First-principles data

interstitial H defect in the near-interface region of an amorphous Al2O3/bixbyite In2O3(001) stack, interface 1, 7.3 Å deep in bixbyite In2O3, binds 1 O when in charge state +1 and 2 In when in charge state -1 / HSE06 hybrid DFT (remark: one site in one model; its depth differs with its charge) / distance from the H atom to its nearest bonded neighbor, O, in the +1 charge state 0.981 Å
metal-ferroelectric-metal stack of (001)-oriented P4mm PbZr0.5Ti0.5O3 and Ir(001) electrodes at zero bias, 16 cation planes thick, ending in (Zr,Ti)O2 below and PbO above, ordered alloy, fcc Ir strained to fit the film, abrupt single-domain model, polarized toward the top interface, at the interface that the polarization points toward / r2SCAN+rVV10 (remark: not checked against measurements) / distance between the film's outermost cation plane and the first electrode plane 2.68 Å / rumpling of the electrode's first atomic plane 0.06 Å / area-normalized Bader charge of the adjacent half-electrode -1.61 e/nm² / ⟨q_Bader⟩ of the film's outermost O atoms -1.20 e / height of the film's outermost O atom relative to its last cation plane -0.45 Å
O interstitial in 3:2:1 (In:Ga:Zn) amorphous In-Ga-Zn oxide, at a site where it sits at charge 0 as a peroxide ion, one O bonded to In at 2.11, 2.34 and 2.56 Å, the other O to In at 2.17, 2.26 and 2.31 Å / HISS (remark: a learned potential made the glass; not checked against measurements, and a related check on crystals missed; a single hole may be bound too weakly; one site in one model; a lower form exists; includes a lasting rearrangement of the glass) / correlation energy U -0.75 eV
zinc-blende silicon carbide, platinum atom occupying a silicon lattice site (PtSi), spin-polarized, total moment 1 μB at charge state +1 and 2 μB at charge state 0 / HSE06 hybrid DFT (remark: the spin is unsure; such values missed their lab check) / full width at half maximum of the emission band at 0 K for electron capture at charge +1 0.36 eV / spectral width of the emission at T = 0 K (h⁺ capture, initial q = 0) 0.34 eV
cubic zinc-blende ZnO with La substituted on 8.33% of the cation sites and 4.17% of the cation sites left vacant for charge compensation, zero external stress, random alloy modelled by one Zn42La4O48 SQS / GGA-PBEsol (remark: not checked against measurements) / total energy relative to the wurtzite structure 3.7 meV per formula unit
TS4 of Si-N bond breaking in SiF3-N(SiH3)2 (SiN_x cluster model) by the HF2⁻ anion in water, 6 further explicit waters, etchant at 1 mol/L, associative path; at this point: Si-N breaks / B3LYP-D4/C-PCM / d(Si–N) for the bond to the leaving group 3.308 Å / magnitude of the unstable-mode frequency 54 1/cm
zinc-blende GaP (F-43m), interstitial Be, in the lowest form on its migration path / GGA-PBEsol (remark: not checked against measurements) / charge-state +2 relaxation volume, Fermi level pinned to the valence band edge 9.8 Å³ / ΔV_rel (q = +2, E_F = E_C) 3.0 Å³
amorphous ternary oxide containing gallium and zinc in a mole ratio of 2 to 1, O atom (bonded to 3 Ga; 3.77 Å from the defect) at interstitial H (charge -1; as a hydroxyl; nearest metals Ga at 2.4 Å, Zn at 2.7 Å, Ga at 2.7 Å, Ga at 3.0 Å and Zn at 3.1 Å) / r2SCAN meta-GGA (remark: such values missed their lab check; a learned potential made the glass; metals trap two of the electrons) / oxygen-17 quadrupolar coupling C_Q 3.65 MHz / EFG tensor asymmetry 0.67